Ag₂CdSiTe₃S (Cm, No. 8) / r2SCAN+rVV10 shifted to the HSE06 gap / long-wavelength refractive index: 2.84 / optical dielectric constant: 8.05 / refractive index at 589 nm: 3.22 / static electronic birefringence: 0.136 / birefringence Δn at 589 nm: 0.249 / E_onset (direct absorption, α = 1/μm): 1.45 eV
BeAlSiO4(OH) (P21/c) / r2SCAN shifted to the HSE06 gap / long-wavelength refractive index: 1.62 / optical dielectric constant: 2.63 / refractive index at 589 nm: 1.63 / static electronic birefringence: 0.022 / birefringence Δn at 589 nm: 0.022 / V-number: 95 [experiment: refractive index = 1.655 (euclase, single crystal, at 589 nm, single value), size of the birefringence = 0.019 (euclase, single crystal, at 589 nm)]
BiZnInF6 (P312) / r2SCAN shifted to the HSE06 gap + SOC / long-wavelength refractive index: 1.74 / optical dielectric constant: 3.02 / refractive index at 589 nm: 1.80 / static electronic birefringence: 0.029 / birefringence Δn at 589 nm: 0.026 / V-number: 17
Cs₂Ni₃F₈ (C2/m, No. 12) / r2SCAN+U shifted to the HSE06 gap / long-wavelength refractive index: 1.50 / optical dielectric constant: 2.25 / refractive index at 589 nm: 1.51 / static electronic birefringence: 0.013 / birefringence Δn at 589 nm: 0.014 / V-number: 74
SrGa₂As₂O₇ (R32, No. 155) / r2SCAN shifted to the HSE06 gap / long-wavelength refractive index: 1.75 / optical dielectric constant: 3.06 / refractive index at 589 nm: 1.78 / static electronic birefringence: 0.071 / birefringence Δn at 589 nm: 0.079 / V-number: 36
Sr₂PN₃ (Cmce, No. 64) / r2SCAN shifted to the HSE06 gap / long-wavelength refractive index: 2.14 / optical dielectric constant: 4.56 / refractive index at 589 nm: 2.20 / static electronic birefringence: 0.062 / birefringence Δn at 589 nm: 0.082 / V-number: 23
Nb₃TeI₇ (P6₃mc, No. 186) / r2SCAN+rVV10 shifted to the HSE06 gap / long-wavelength refractive index: 2.96 / optical dielectric constant: 8.75 / refractive index at 589 nm: 3.23 / static electronic birefringence: 0.230 / birefringence Δn at 589 nm: 0.886 / E_onset (direct absorption, α = 1/μm): 1.31 eV
RbLi(NH2)2 (Pnma) / r2SCAN+rVV10 shifted to the HSE06 gap / long-wavelength refractive index: 1.65 / optical dielectric constant: 2.73 / refractive index at 589 nm: 1.67 / static electronic birefringence: 0.018 / birefringence Δn at 589 nm: 0.022 / V-number: 39
Ba₄CeMn₃O₁₂ (R3̄m, No. 166) / r2SCAN+U shifted to the HSE06 gap / long-wavelength refractive index: 2.20 / optical dielectric constant: 4.83 / refractive index at 589 nm: 2.28 / static electronic birefringence: 0.090 / birefringence Δn at 589 nm: 0.108 / V-number: 19
CaCoN (P4/mmm, No. 123) / r2SCAN shifted to the HSE06 gap / long-wavelength refractive index: 4.35 / optical dielectric constant: 19.0 / refractive index at 589 nm: 3.74 / static electronic birefringence: 0.689 / birefringence Δn at 589 nm: 3.152 / E_onset (direct absorption, α = 1/μm): 0.76 eV
Li₂CuFeO₄ (P2/m, No. 10) / r2SCAN+U shifted to the HSE06 gap / long-wavelength refractive index: 2.38 / optical dielectric constant: 5.65 / refractive index at 589 nm: 2.75 / static electronic birefringence: 0.225 / birefringence Δn at 589 nm: 0.376 / E_onset (direct absorption, α = 1/μm): 2.13 eV
Cs₃Ir₂O₆ (R3̄, No. 148) / r2SCAN shifted to the HSE06 gap / long-wavelength refractive index: 2.87 / optical dielectric constant: 8.23 / refractive index at 589 nm: 1.81 / static electronic birefringence: 2.060 / birefringence Δn at 589 nm: 0.299 / E_onset (direct absorption, α = 1/μm): 1.23 eV
SrMn₂F₆ (P3̄1m, No. 162) / r2SCAN+U shifted to the HSE06 gap / long-wavelength refractive index: 1.45 / optical dielectric constant: 2.11 / refractive index at 589 nm: 1.46 / static electronic birefringence: 0.014 / birefringence Δn at 589 nm: 0.015 / V-number: 80
LuBiCl₆ (C2, No. 5) / r2SCAN shifted to the HSE06 gap + SOC / long-wavelength refractive index: 1.95 / optical dielectric constant: 3.80 / refractive index at 589 nm: 2.02 / static electronic birefringence: 0.071 / birefringence Δn at 589 nm: 0.081 / V-number: 17
TlPbI2Cl (Cmcm) / r2SCAN+rVV10 shifted to the HSE06 gap / long-wavelength refractive index: 2.38 / optical dielectric constant: 5.67 / refractive index at 589 nm: 2.55 / static electronic birefringence: 0.188 / birefringence Δn at 589 nm: 0.258 / V-number: 10
Ca3Ag2F8 (P2/m) / r2SCAN shifted to the HSE06 gap / long-wavelength refractive index: 1.46 / optical dielectric constant: 2.15 / refractive index at 589 nm: 1.48 / static electronic birefringence: 0.020 / birefringence Δn at 589 nm: 0.022 / V-number: 51